Computed values

With r2SCAN, we obtain for Hf2ZrInC (space group P4/mmm) a lowest q = 0 optical phonon frequency ν_opt (minus sign if imaginary) of 120.0 cm-1.
Calculations on BeCdHgS3 (space group P3m1) with HSE03 yield a theoretical energy band gap of 1.7 eV.